Calculated properties

gas-phase reaction InMe2(NiPr2) → InMe2 + NiPr2 / a collision-limit estimate on CCSD(T)//PBE0-D3(BJ) (remark: not checked against measurements) / upper-bound log10 k(p→∞) at 400 °C, with k in s⁻¹ -0.4
GaN (wurtzite), Sr content 8.33% and Hf content 8.33% of cation sites, 0 GPa, Ga₄₀Sr₄Hf₄N₄₈ quasirandom supercell, single configuration / DFT-PBEsol (remark: not checked against measurements) / squared thickness-mode coupling factor k_t² 2.4 %
N on Si's site near the interface of SiO2 on Si(001) (model 2), in the silicon, 8.3 Å away from interface 1 / DFT-HSE06 (remark: one site in one model; shallow levels aren't counted) / charge state of lowest formation energy with EF at the silicon valence band edge 1 e / equilibrium charge state at EF = EC in Si -1 e
aluminium nitride (AlN), Pt at the Al position, charge -1, spin 1, about Cs symmetry, nucleus: Al with 4 N at 1.85 to 1.90 Å, 3.1 Å from the atom with the most spin, mean of 2 alike / DFT-HSE06 (remark: the isotropic part lacks core polarization) / a_iso(²⁷Al) -4.58 MHz / axial part b of the aluminum-27 hyperfine interaction (A∥ = A_iso + 2b) -0.35 MHz
α-cristobalite SiO2(101) with 4.9 single silanols per nm², band of the Si-O stretch of OH bonded to Si (mixed with the bend of OH bonded to Si; motion of the slab's own bonds; 6 modes per cell) at the reacting site before the step O-H* + SiMe2(NMe2)2 → O-SiMe2(NMe2)* + HNMe2, 1.6 nm² cell / DFT-PBEsol (remark: such values missed their lab check in r2SCAN+rVV10) / harmonic vibrational frequency (intensity-weighted average) 906 cm^-1
argutite (germanium(IV) oxide), Ag at the Ge position, total magnetization (μB): 2 for q = -1, 1 for q = -2 / DFT-HSE06 (remark: such barriers missed their lab check, and real ones can be far lower) / classical electron-capture energy barrier from the crossing of the configuration-coordinate curves, initial charge -1 0.01 eV / Eb (Marcus), electron capture, q = -1 0.01 eV / ΔEb for hole capture, q = -2 (classical, from potential energy curves along the configuration coordinate) 1.37 eV / ΔEb for h⁺ capture (Marcus), initial charge state -2 1.25 eV
monoclinic zirconium(IV) oxide, F at the O position neighboring Ga at the Zr position, charge -1, spin 1/2, on the O site with 3 Zr at a mean 2.09 Å, about C1 symmetry, nucleus: Ga with 3 O at 1.92 to 2.07 Å, part of the defect and with the most spin / r²SCAN on HSE06 geometries (remark: this charge is never the stable one) / ⁶⁹Ga quadrupole coupling constant -22.7 MHz / N↑ − N↓ in the atom's Voronoi cell 0.474 electrons
monoclinic HfO2 (space group P21/c), S on O's site next to a vacancy of O, on the O site with 3 Hf neighbours at a mean 2.08 Å and the O site with 3 Hf neighbours at a mean 2.08 Å, net spin 0 μB at charge 0 and 1 μB at charge -1, in a metastable form at charge 0 / DD-r²SCAN + one-dimensional multiphonon theory with HSE06 coupling (remark: one charge is never the lowest (negative U); from an extrapolated curve; near or past the s-wave limit, so it only shows fast capture; such values missed their lab check badly, and real capture can be far faster) / σn (direct multiphonon, 300 K, q = 0) 4e-14 cm²
In-Zn-O in the amorphous phase (In:Zn at. ratio 1:2), O atom (bonded to 1 In and 2 Zn; to 2 In and 2 Zn without the defect; 3.21 Å from the defect) at interstitial H (charge -1; as H on metal; nearest metals Zn at 1.6 Å, Zn at 1.9 Å, In at 2.2 Å, Zn at 3.0 Å and In at 3.4 Å) / LAK on r²SCAN geometries (remark: such values missed their lab check; a learned potential made the glass; usually not the lowest form at this charge) / C_Q (e²qQ/h) of ¹⁷O 4.09 MHz
a single Pt adatom on Mo(110) under 3% of biaxial tension / RPBE (remark: the same calculation in r2SCAN+rVV10 missed its lab check on metal adatoms) / adatom adsorption energy E_ads (gas-phase atom as zero, negative if bound) -5.745 eV
the reaction HfF4(g) + 2 Si2H6(g) → HfSi2(s) + 2 SiF2(g) + 6 H2(g) / r²SCAN+rVV10//rev-vdW-DF2 (remark: this method missed its lab check, putting depositions too far uphill) / reaction energy without zero-point or thermal corrections 2.52 eV / free energy of reaction, ΔGr, at 200 °C and a partial pressure of 1 bar for each gas -0.38 eV / free energy of reaction, ΔGr, at 300 °C and a partial pressure of 1 bar for each gas -0.93 eV / free energy of reaction, ΔGr, at 400 °C and a partial pressure of 1 bar for each gas -1.48 eV
Ti-for-W substitution in a suspended 2H Janus WSSe monolayer / r²SCAN+rVV10 / favored charge state with the Fermi energy at the gap centre -1 e